| crystal | system | method | clamped-ion piezoelectric constant e33 [C/m²] | internal-strain part of the piezoelectric constant e33 [C/m²] | clamped-ion elastic constant C33 [GPa] |
|---|---|---|---|---|---|
| ZrO2:Ca (Pca2₁, 3.12% cation-site substitution, 1.56% of O sites vacant for charge balance) | (111) film at +2% biaxial strain, one quasi-random Zr31CaO63 cell, single domain, axis 1 the long one and 3 along the polarization as counted from fluorite | r2SCAN+rVV10 | 0.60 | -1.85 | 403 |
| Ti-doped polar orthorhombic HfO2 (Pca2₁) with Ti on 6.25% of cation sites | (001) film at 0% biaxial strain, one quasi-random Hf30Ti2O64 cell, single domain, axis 1 the long one and 3 along the polarization as counted from fluorite | r2SCAN+rVV10 | 0.64 | -2.21 | 456 |
| ZrO2:B (Pca2₁, 6.25% cation-site substitution, 1.56% of O sites vacant for charge balance) | stress-free, one quasi-random Zr30B2O63 cell, single domain, axis 1 the long one and 3 along the polarization as counted from fluorite | r2SCAN+rVV10 | 0.56 | -1.24 | 418 |
| Hf0.5Zr0.5O2:Gd (Pca2₁, 6.25% cation-site substitution, 1.56% of O sites vacant for charge balance) | (001) film at +1% biaxial strain, one quasi-random Hf15Zr15Gd2O63 cell, single domain, axis 1 the long one and 3 along the polarization as counted from fluorite | r2SCAN+rVV10 | 0.58 | -2.35 | 418 |